## 2H-MoSe2, arsenic substitutional on molybdenum
r2SCAN+rVV10 results
shortest As–Se bond length, q = 0: 2.48 angstrom
magnitude of the As displacement from its lattice site for defect charge 0: 0.61 angstrom

## wurtzite CdSe, arsenic substitutional on selenium
r2SCAN+rVV10 results
remark: this charge state isn't settled
shortest As–Se bond length, q = +3: 2.46 angstrom
magnitude of the As displacement from its lattice site for defect charge +3: 2.28 angstrom

## orthorhombic GeSe, arsenic substitutional on germanium
r2SCAN+rVV10 results
shortest As–Se bond length, q = +1: 2.42 angstrom
magnitude of the As displacement from its lattice site for defect charge +1: 0.27 angstrom
shortest As–Se bond length, q = -1: 2.46 angstrom
magnitude of the As displacement from its lattice site for defect charge -1: 0.89 angstrom

## cristobalite-like GeSe2 (space group I-42d, No. 122), interstitial arsenic atom
hybrid DFT (HSE06) results
remark: this charge state isn't settled
shortest As–Se bond length, q = 0: 2.37 angstrom
shortest As–Se bond length, q = -1: 2.40 angstrom

## antimonselite (Sb2Se3), arsenic substitutional on antimony, on the 4c site with 5 Se neighbours at a mean 2.84 Å
DD-RSH-CAM results
remark: this charge state isn't settled
shortest As–Se bond length, q = +2: 2.38 angstrom
magnitude of the As displacement from its lattice site for defect charge +2: 0.44 angstrom
shortest As–Se bond length, q = 0: 2.38 angstrom
magnitude of the As displacement from its lattice site for defect charge 0: 0.26 angstrom
shortest As–Se bond length, q = -2: 2.39 angstrom
magnitude of the As displacement from its lattice site for defect charge -2: 0.85 angstrom

## zinc-blende ZnSe (space group F-43m, No. 216), interstitial arsenic atom
hybrid DFT (HSE06) results
remark: the guest may have taken a host atom's site
shortest As–Se bond length, q = +3: 2.45 angstrom